Simulation summary

In-Ga-Zn oxide (amorphous, 1:3:6 metal atomic ratio), Ga atom (bonded to 4 O; 3.58 Å from the defect) at interstitial H (charge +1; as a hydroxyl; nearest metals Zn at 2.4 Å, Zn at 2.4 Å, Zn at 2.6 Å, Ga at 2.8 Å and Zn at 2.8 Å)
functional: r²SCAN
remark: not checked against measurements; a learned potential made the glass; includes a lasting rearrangement of the glass; without the cell's charged background, about 0.2 eV higher per unit of positive charge; with the core hole its sign may differ
initial-state contribution to the Ga 1s binding energy shift from the average over Ga atoms in the defect-free film: 0.17 eV
initial-state contribution to the Ga 1s binding energy shift, referenced to the same atom with no defect present: 0.16 eV

In-Ga-Zn oxide (amorphous, 2:1:3 metal atomic ratio), O atom (bonded to 2 In and 1 Zn; 3.36 Å from the defect) at an O vacancy (charge 0; the missing O was bonded to 2 In and 2 Zn; nearest metals In at 1.6 Å, Zn at 1.8 Å, In at 2.3 Å, Zn at 2.5 Å and Zn at 3.4 Å)
functional: HSE06 on r2SCAN geometries
remark: such values missed their lab check; a learned potential made the glass
¹⁷O QCC (C_Q): 5.09 MHz

bare Pt(111) surface, ordered monolayer of the phosphonic acid C12H11O3P (R-PO(OH)2 → RPO3H* + ½ H2, R = biphenyl-4-yl), surface density 3.75 molecules per nm², 1 in each cell
functional: BEEF-vdW on rev-vdW-DF2 geometries
remark: this kind of calculation missed its lab check; such changes were mostly too negative
change in work function after coating (Δφ): -1.83 eV

the reaction ScSi(s) + SiHCl3(g) → ScCl3(s) + 2 Si(s) + 1/2 H2(g)
functional: RPBE//rev-vdW-DF2
remark: not checked against measurements
electronic contribution to the reaction energy: -1.80 eV
Gibbs free energy change at 200 °C for gaseous reactants and products each at 1 bar: -1.21 eV
Gibbs free energy change at 300 °C for gaseous reactants and products each at 1 bar: -1.09 eV
Gibbs free energy change at 400 °C for gaseous reactants and products each at 1 bar: -0.98 eV

Ni(tmeda)Cl2 adsorbed on Ni/Si-terminated NiSi(111) precovered with 7.8 Ni per nm², 1.54 nm² cell, tmeda: tetramethylethylenediamine
functional: rev-vdW-DF2
remark: an adsorbed state may be short-lived; it may split as it lands
d(Ni_ads–Si_surf), shortest: 2.31 Å
nearest-neighbour distance from adsorbate Ni to surface Ni: 2.71 Å
d(Cl_ads–Ni_surf), shortest: 2.23 Å
longest nickel-nitrogen bond length in the adsorbate: 2.27 Å
longest carbon-nitrogen bond length in the adsorbate: 1.49 Å
C–C bond length in the adsorbate: 1.51 Å

In-Ga-Zn oxide (amorphous, 5:1:6 metal atomic ratio), O atom (bonded to 1 In and 3 Zn; 2.73 Å from the defect) at an O vacancy (charge +2; the missing O was bonded to 4 Zn; nearest metals Zn at 2.5 Å, Zn at 2.6 Å, Zn at 2.6 Å, Zn at 2.9 Å and Zn at 3.0 Å)
functional: r²SCAN
remark: such values missed their lab check; a learned potential made the glass; the sign means little, as η is near 1
¹⁷O QCC (C_Q): -2.61 MHz
ηQ: 0.90

clean InAs(110), surface In atom (bonded to H and 3 As; 0.1 Å below the adsorbate-free surface's top heavy atom) beside the adsorbed product of the step H2 → H* + H* (H2 dissociates at a bond to H), θ = 0.64 nm⁻²
functional: r2SCAN ΔSCF on r2SCAN+rVV10 geometries
remark: its lab check passed, but had no case like this; the product may have lower forms
In 3d5/2 binding energy shift relative to the substrate peak: -0.16 eV
In 3d5/2 BE shift from the substrate line (initial-state part only): -0.41 eV
final-state contribution to the In 3d5/2 core-level shift relative to the substrate peak: 0.25 eV

HfSiO4 (I41/amd), N on O's site next to Y on Hf's site, charge 0, spin 1, about Cs symmetry, nucleus: Si with 3 O at 1.58 to 1.60 Å and 1 N at 1.77 Å, 1.77 Å from the atom with the most spin
functional: HSE06
remark: the isotropic part lacks core polarization
weakest principal silicon-29 hyperfine coupling: 24.4 MHz
intermediate-magnitude principal value of the ²⁹Si hyperfine tensor: 25.4 MHz
²⁹Si A-tensor eigenvalue of greatest magnitude: 25.5 MHz